Computed values

formula	case	method	remark	sphere-projected s population difference for the same atom (defective minus defect-free)
a-InGaZnO4	Zn atom (with a share of the trapped electrons; neighbours O at 2.03, 2.04 and 2.13 Å; nearest metal Ga at 2.56 Å; 1.8 Å from the defect) at an O vacancy (charge 0; the missing O was bonded to 1 In, 1 Ga and 1 Zn; nearest metals Ga at 1.7 Å, Zn at 1.8 Å, In at 2.4 Å, Zn at 3.2 Å and In at 3.4 Å)	r²SCAN	a learned potential made the glass	0.06